DFT results

bare TiN(100) surface, reaction [C4H9S]* + AlHMe2 → Me* + [C4H9S]AlHMe (AlHMe2 = hydridodimethylaluminium) at a full inhibitor layer of butanethiol (bound by BuSH → C4H9S* + ½ H2; 5.6 per nm²), less one molecule per cell,, 1.78 nm² surface unit cell by optB88-vdW//r²SCAN+rVV10 (remark: not checked against measurements; from a constrained structure, not a true saddle; other bonds change too; the products lie above the transition state; the reference layer relaxed to a lower form; the top may be a constrained point on the way into the layer) → transition-state energy (relative to the separated reactants) 0.21 eV
clean Cu(111), reaction C5H9O2* → C4H9* + CO2 at a full inhibitor layer of pivalic acid (bound by tBuCOOH → C5H9O2* + ½ H2; 3.4 per nm²), 1.48 nm² surface unit cell by transition-state theory on optB88-vdW//r²SCAN+rVV10 (remark: r2SCAN+rVV10 missed its lab check on layers' densities and losses; faster ways of decomposing weren't searched; with estimated vibrations) → log10 of the net rate per site in s⁻¹, ignoring competing reactions (150 °C) -19.8, log10 of the net rate per site in s⁻¹, ignoring competing reactions (250 °C) -13.5, log10 of the net rate per site in s⁻¹, ignoring competing reactions (350 °C) -9.2, log10 of the net rate per site in s⁻¹, ignoring competing reactions (450 °C) -6.1
non-crystalline SiO2 with 4.1 surface OH groups per square nanometer, reaction AlHMe2 → AlC2H6* + H* (AlHMe2 = hydridodimethylaluminium) at a full inhibitor layer of (dimethylamino)trimethylsilane (bound by SiMe3(NMe2) + H* → SiC3H9* + C2H7N; 2.8 per nm²), less one molecule per cell,, surface cell area 1.45 nm², p = 10 Pa by transition-state theory on optB88-vdW//r²SCAN+rVV10 (remark: not checked against measurements; one patch of a glass that a learned potential made; the slab has a lower form; with estimated vibrations) → log10 of the rate constant of the reaction from the adsorbed state in s⁻¹ (250 °C) 6.3
clean W(110), (cyclopentadienyl)tris(dimethylamido)hafnium adsorbed on a full inhibitor layer of aniline (bound by aniline → C6H6N* + ½ H2; 2.7 per nm²), less one molecule per cell,, surface cell area 1.48 nm², p = 10 Pa by transition-state theory on rev-vdW-DF2//r²SCAN+rVV10 (remark: not checked against measurements; its electronic state is in doubt; with estimated vibrations) → log10 of the equilibrium fractional coverage by the intact molecule, ignoring reactions (250 °C) -6.4
amorphous HfO2 with 6.7 × 10¹⁴ F atoms/cm², reaction F* + Hf(NMe2)4 → NMe2* + HfF(NMe2)3 (Hf(NMe2)4 = tetrakis(dimethylamido)hafnium), surface cell area 1.19 nm², p = 10 Pa by transition-state theory on HSE06-D3(BJ)//r²SCAN+rVV10 (remark: r2SCAN+rVV10 missed its lab check on sticking probabilities; crowded by its periodic images; one patch of a glass that a learned potential made; the slab has a lower form) → Arrhenius activation energy of the reaction from the adsorbed state (250 °C) 0.70 eV, log10 of the rate constant of the reaction from the adsorbed state in s⁻¹ (250 °C) 5.7, log10 of the reverse rate constant in s⁻¹ (250 °C) 9.4, log10 of the forward rate per site in s⁻¹, ignoring the reverse reaction (250 °C) 4.1
clean Ru(0001), reaction TiBr4 → TiBr3* + Br* at a full inhibitor layer of (dimethylamino)trimethylsilane (bound by SiMe3(NMe2) → SiC5H14N* + ½ H2; 1.9 per nm²), less one molecule per cell,, 1.57 nm² surface unit cell by optB88-vdW//r²SCAN+rVV10 (remark: not checked against measurements; an unconfirmed saddle; the inhibitors move aside, over an unknown barrier) → transition-state energy (relative to the separated reactants) -3.39 eV, activation barrier (from the adsorbed state) 0.41 eV, shift of the transition-state energy by the inhibitor (inhibited less uninhibited surface, each at its best site) 0.20 eV
clean Rh(111), reaction SiMe3(NMe2) → SiMe3* + NMe2* (SiMe3(NMe2) = (dimethylamino)trimethylsilane), 0.99 nm² surface unit cell by rev-vdW-DF2//r²SCAN+rVV10 (remark: not checked against measurements; its electronic state is in doubt; r2SCAN+rVV10's magnetism here may be an artefact) → reaction energy (from the separated reactants to the adsorbed products) -1.50 eV